* Al2In2PAsSb2 (space group Fmm2): HSE06 (remark: doubtful: it includes the strain energy of another functional's geometry) alloy formation enthalpy from the I4̄2m parent compounds In₄PAsSb₂ and Al₄PAsSb₂ 10.47 meV per atom